Computed values

crystal & case & functional & remark & result \\
\hline
bare rutile GeO$_{2}$(110) & ordered monolayer of the alcohol C12H26O (R-OH → RO* + H*, R = dodecyl, H* on a surface anion), coverage 2.8 molecules nm⁻², 1 per surface cell & r2SCAN+rVV10 on rev-vdW-DF2 geometries & this kind of calculation missed its lab check; sensitive to the slab's thickness; such changes were mostly too negative & change in work function on coating (the step in the vacuum level, with no band bending) -1.62 eV \\
bare (10$\bar{1}$0)-oriented GaN surface & ordered monolayer of the thiol C2H6S (R-SH → RS* + H*, R = ethyl, H* on a surface anion), coverage 2.43 molecules nm⁻², 2 per surface cell & rev-vdW-DF2 & this kind of calculation missed its lab check; such changes were mostly too negative & change in work function on coating (the step in the vacuum level, with no band bending) -0.76 eV \\
adsorbate-free Ir(111) surface & ordered monolayer of the thiol C12H23F3S (R-SH → RS* + ½ H2, R = 12,12,12-trifluorododecyl), coverage 3.14 molecules nm⁻², 1 per surface cell & BEEF-vdW on rev-vdW-DF2 geometries & this kind of calculation missed its lab check; such changes were mostly too negative & change in work function on coating -0.53 eV \\
adsorbate-free Ag(111) surface & ordered monolayer of the sulfonic acid C6H6O3S (R-SO3H → RSO3* + ½ H2, R = phenyl), coverage 3.97 molecules nm⁻², 2 per surface cell & optB88-vdW on rev-vdW-DF2 geometries & this kind of calculation missed its lab check; such changes were mostly too negative; noisy by about 0.05 eV & change in work function on coating -1.10 eV \\
adsorbate-free Ta(110) surface & ordered monolayer of the carboxylic acid C19H38O2 (R-COOH → RCOO* + ½ H2, R = octadecyl), coverage 5.21 molecules nm⁻², 2 per surface cell & BEEF-vdW on rev-vdW-DF2 geometries & this kind of calculation missed its lab check; such changes were mostly too negative; a carboxylate has bent over, and binds through its carbon too & change in work function on coating -1.27 eV \\
adsorbate-free Co(0001) surface & ordered monolayer of the thiol C6H5F9S (R-SH → RS* + ½ H2, R = 1H,1H,2H,2H-perfluorohexyl), coverage 2.72 molecules nm⁻², 1 per surface cell & optB88-vdW on rev-vdW-DF2 geometries & this kind of calculation missed its lab check; such changes were mostly too negative; noisy by about 0.05 eV & change in work function on coating -0.80 eV \\
bare (100)-oriented MgO surface & ordered monolayer of the alcohol C4H10O (R-OH → RO* + H*, R = butyl, H* on a surface anion), coverage 4.55 molecules nm⁻², 2 per surface cell & rev-vdW-DF2 & this kind of calculation missed its lab check; such changes were mostly too negative; protons moved, so the layer isn't quite the equation's product & change in work function on coating (the step in the vacuum level, with no band bending) 0.04 eV \\
adsorbate-free Pt(111) surface & ordered monolayer of the amine C18H39N (R-NH2 → RNH2*, R = octadecyl), coverage 3.75 molecules nm⁻², 1 per surface cell & rev-vdW-DF2 & this kind of calculation missed its lab check; such changes were mostly too negative & change in work function on coating -3.16 eV \\
bare tetragonal SrTiO3(001), SrO-ended & ordered monolayer of the thiol C10H5F17S (R-SH → RS* + H*, R = 1H,1H,2H,2H-perfluorodecyl, H* on a surface anion), coverage 2.2 molecules nm⁻², 2 per surface cell & BEEF-vdW on rev-vdW-DF2 geometries & this kind of calculation missed its lab check; such changes were mostly too negative & change in work function on coating (the step in the vacuum level, with no band bending) 1.92 eV \\
bare RuAl(110) & ordered monolayer of the alcohol C8H18O (R-OH → RO* + ½ H2, R = octyl), 3.19 molecules per nm², 2 per cell & optB88-vdW on rev-vdW-DF2 geometries & this kind of calculation missed its lab check; r2SCAN+rVV10's magnetism here may be an artefact; such changes were mostly too negative; noisy by about 0.05 eV & change in work function on coating -1.51 eV \\
α-quartz SiO2(10-10) with 7.6 vicinal silanols per nm² & ordered monolayer of the aminosilane C16H37NSi (O-H* + R-SiMe2(NMe2) → O-SiMe2R* + HNMe2, R = dodecyl), coverage 2.55 molecules nm⁻², 2 per surface cell & optB88-vdW on rev-vdW-DF2 geometries & this kind of calculation missed its lab check; such changes were mostly too negative & change in work function on coating (the step in the vacuum level, with no band bending) -1.13 eV \\
bare rutile SnO2(110) & ordered monolayer of the phosphonic acid C12H11O3P (R-PO(OH)2 → RPO3H* + H*, R = biphenyl-4-yl, H* on a surface anion), 2.33 molecules per nm², 1 per cell & BEEF-vdW on rev-vdW-DF2 geometries & this kind of calculation missed its lab check; sensitive to the slab's thickness; such changes were mostly too negative; protons moved, so the layer isn't quite the equation's product; may be far off, as the layer closes the slab's gap & change in work function on coating (the step in the vacuum level, with no band bending) -0.87 eV \\